Computed values

orthorhombic ordered WS0.5Se1.5 [Pmc21], ultrathin sheet, 2 layers; r2SCAN+D3(BJ) (remark: doubtful); electron effective mass m* 0.38 m0
ZnSnAsP [Cc]; GGA-PBEsol; electron effective mass m* 0.03 m0
InGaSe2 [R3m], sheet, 2 layers; PBE+D3(BJ); electron effective mass m* 0.14 m0
orthorhombic NbVO5 [Pmn21]; GGA-PBE; electron effective mass m* 1.66 m0
monoclinic LiTaO3 [C2/m]; GGA-PBE; electron effective mass m* 1.28 m0
monoclinic HfZrGe4Si2O16 [C2/m]; GGA-PBEsol; electron effective mass m* 0.41 m0
orthorhombic CdHgMgZnSe4 [Aem2]; DFT-LDA; electron effective mass m* 0.06 m0
B1 RbF; GGA-PBEsol; electron effective mass m* 0.47 m0
MgZnF4 [I41md]; GLLB-SC; electron effective mass m* 0.59 m0
2H-MoTe2 [P63/mmc], sheet, 3 layers; rev-vdW-DF2; electron effective mass m* 0.53 m0
triclinic In2Ga3AlAs3P3 [P1]; PBE+D3; electron effective mass m* 0.06 m0
monoclinic GeSn3Si2N8 [Pm]; GGA-PBE; electron effective mass m* 0.22 m0
monoclinic ordered In0.25Ga0.75Se [Cm]; DFT-LDA; electron effective mass m* 0.09 m0
tetragonal MgCd2ZnSe4 [I-4]; GGA-PBE; electron effective mass m* 0.10 m0
Be2CdZnTe3Se [Cm]; revPBE+D3; electron effective mass m* 0.19 m0
tetragonal Li4Ti2SiGeO10 [P-4m2]; GGA-PBE; electron effective mass m* 2.35 m0
tetragonal Pb2MoWO8 [I-4]; GGA-PBE; electron effective mass m* 1.22 m0
NaLi2Rh3O6 [C2/m]; GGA-PBE (remark: doubtful); electron effective mass m* 1.98 m0
Cd3ZnTe3Se [R3m]; GGA-PBE; electron effective mass m* 0.05 m0
Hf5GeN8 [R-3m]; GLLB-SC; electron effective mass m* 0.33 m0
monoclinic YScTa2O8 [P2]; WC (remark: doubtful); electron effective mass m* 1.75 m0
rhombohedral InAlO3 [R32]; GGA-PBEsol; electron effective mass m* 0.26 m0
cubic CsRbCaZnBr6 [F-43m]; GGA-PBE; electron effective mass m* 0.32 m0
monoclinic WTeSe [C2/m], ultrathin sheet, 2 layers; PBE+D3(BJ); electron effective mass m* 0.49 m0